Computed values

compound  case  theory  remark  final-state contribution to the Zn 2p3/2 core-level shift relative to the substrate peak [eV]
hydroxylated wurtzite ZnO(0001), with 5.6 bridging OH per nm²  surface Zn atom (bonded to 3 O, and to O of the adsorbate; 1.4 Å below the adsorbate-free surface's top heavy atom) beside the adsorbed product of the step OH* + CF3COOH → O2CCF3* + H2O, coverage 0.92 per nm²  r2SCAN ΔSCF on r2SCAN+rVV10 geometries  its lab check passed, but had no case like this; the slab has an unscreened polarization field; the product may have lower forms  0.16